Simulation summary

MoSi2 (molybdenum disilicide) (No. 139), decohesion at a (001) layer of palladium atoms substituting for molybdenum, C11b-type structure, Pd coverage 2.44 nm⁻² (1 per 4 in-plane primitive cells), neutral supercell, cut across a 1.33 Å interplanar gap, both faces Si-terminated / r2SCAN / traction (at a rigid opening of 0.25 Å): 25.2 GPa / traction (at a rigid opening of 0.45 Å): 31.3 GPa / traction (at a rigid opening of 0.53 Å): 31.7 GPa / traction (at a rigid opening of 0.65 Å): 31.0 GPa / traction (at a rigid opening of 0.9 Å): 26.4 GPa / traction (at a rigid opening of 1.4 Å): 14.0 GPa
amorphous Ga2O3, O atom (bonded to 3 Ga; 3.11 Å from the defect) at an O vacancy holding one H (charge +1; as H on metal; the missing O was bonded to 3 Ga; nearest metals Ga at 1.7 Å, Ga at 1.9 Å, Ga at 2.8 Å, Ga at 2.9 Å and Ga at 3.2 Å) / HSE06 on r2SCAN geometries (remark: such values missed their lab check; a learned potential made the glass) / quadrupole coupling C_Q of ¹⁷O: 6.33 MHz
product complex of the gas-phase protolysis Mo((CH3)3CN)2(N(CH3)2)2 + N2H4 → Mo((CH3)3CN)2(N(CH3)2)(NH2NH) + HN(CH3)2, spin multiplicity 1 / ωB97X-D3(BJ) / Mo-N distance (bond that the reaction breaks): 2.37 Å / Mo-N Mayer bond order (bond that the reaction breaks): 0.38 / H-N distance (bond that the reaction breaks): 2.41 Å / H-N Mayer bond order (bond that the reaction breaks): 0.00 / Mo-N distance (bond that the reaction forms): 2.05 Å / Mo-N Mayer bond order (bond that the reaction forms): 0.92
hydroxylated m-ZrO2(001) [7.5 bridging OH nm⁻², 0.9 OH nm⁻² → Br], lateral cell area of 1.07 nm² / r2SCAN+rVV10 (remark: from a provisional projection) / mean Br-Zr ICOHP (added Br bonded to 2 Zr): -2.36 eV / mean Br-Zr bond order ICOBI (added Br bonded to 2 Zr): 0.43
fluorinated monoclinic HfO2(001), with 7.6 bridging F per nm², N atom (bonded to N, and to Hf of the surface) of intact adsorbed N2, coverage 0.95 per nm² / r2SCAN+rVV10 (remark: one of several forms of this termination; the surface is metastable, as it has a lower form) / bond length N-N: 1.09 Å / bond length N-Hf (to the surface): 2.54 Å / height above the adsorbate-free surface's top heavy atom: 1.2 Å
reaction Me-amd* + HI* → HMe-amd* + I* on Co(0001), HMe-amd: N,N'-dimethylacetamidine, Me-amd: N,N'-dimethylacetamidinate / rev-vdW-DF2 (remark: not checked against measurements) / reaction energy (each species adsorbed separately): -1.67 eV
wurtzite gallium nitride (No. 186), Ga-site Ge paired with the N self-interstitial, spin magnetic moments of 2 and 1 μB in charge states +2 and +1, respectively / HISS + one-dimensional multiphonon theory with HSE06 coupling (remark: the pair isn't bound at some charges; such values missed their lab check badly, and real capture can be far faster) / direct multiphonon capture cross-section at 300 K (hole capture at charge +1): 5.2e-20 cm²
gas-phase reaction Hf(MeCp)2(CH3)2 + Si(OH)(CH3)(OSiH3)2 → Hf(OSi(CH3)(OSiH3)2)(MeCp)2(CH3) + CH4, second reactant: a molecular model of a silanol beside a methyl; surface modeled: a low-k organosilicate / ωB97X-D3(BJ) / Hf-O distance (new bond in the first product): 1.98 Å / Hf-O Mayer bond order (new bond in the first product): 0.89 / Hirshfeld charge on the Hf in the first product: 0.58 e / H-C distance (new bond in the second product): 1.10 Å / H-C Mayer bond order (new bond in the second product): 1.00
monolayer hexagonal BN, reaction ZnEt2 → ZnEt* + Et* (dissociative adsorption), periodic cell with a 1.35 nm² cross section / transition-state theory on HSE06-D3(BJ)//r2SCAN+rVV10 (remark: r2SCAN+rVV10 missed its lab check on barriers) / log10 of the rate constant of crossing the barrier in s⁻¹ (from the adsorbed state, 300 °C): -1.0 / log10 of the rate constant of crossing the barrier in s⁻¹ (from the adsorbed state, 400 °C): 0.8
the gas-phase dissociative ionization e⁻ + MnCp(CO)2(PH3) → Mn(CO)2(PH3)⁺ + Cp + 2 e⁻ / B2GP-PLYP-D3(BJ)//ωB97X-D3(BJ) (remark: not checked against measurements; the double hybrid and the other functionals disagree) / thermochemical threshold energy at 0 K: 11.96 eV
β-Si3N4(0001) with 6.0 NH2/nm² and 6.0 NH/nm², band of the Si-N stretch of NH2 bonded to Si (2 modes per cell) at the reacting site before the step N-H* + SiMe3Cl → N-SiMe2Cl* + CH4, lateral cell size 1.5 nm² / r2SCAN+rVV10 (remark: such values missed their lab check in r2SCAN+rVV10) / harmonic wavenumber (intensity-weighted mean): 837 cm-1 / harmonic wavenumber with D in place of H: 795 cm-1
monoclinic HfO2(001) on amorphous SiO2, O atom (bonded to 1 H at 0.97 Å and 2 Hf at 2.03 to 2.18 Å; bonded to the added H; 0.1 Å into the monoclinic HfO2 from the interface) at an O vacancy with added 2 H (charge +4; 0.5 Å into the amorphous SiO2 from the interface) in a stack / HSE06 (remark: one small model of the interface; atoms move off their sites; the passivant doesn't stay bonded at the defect) / intrinsic-atomic-orbital (IAO) charge of O (ground state): -0.73 e